[r2SCAN on r2SCAN+rVV10 geometries] a free-standing (0001) film of 6 cation layers cut from wurtzite (P63mc) ZnO, 2×2 cell, with 3 × (Cl⁻ added on the positive face and H⁺ added on the negative face) per 36 Å² cell (remark: not checked against measurements; unsure, as the film's gap is nearly or fully closed in r2SCAN+rVV10; sensitive to the arrangement of H): vacuum level offset ΔE_vac (positive polar face minus negative polar face) = 5.99 eV
[PBEsol on r2SCAN+rVV10 geometries] a free-standing (101) film of 6 cation layers cut from polar orthorhombic (Pca21) Hf0.5Zr0.5O2, polar axis c, Hf and Zr in alternate planes, 1×2 cell, with 1 × (O²⁻ added on the positive face and O²⁻ taken off on the negative face) per 74 Å² cell (remark: not checked against measurements): vacuum level offset ΔE_vac (positive polar face minus negative polar face) = 0.32 eV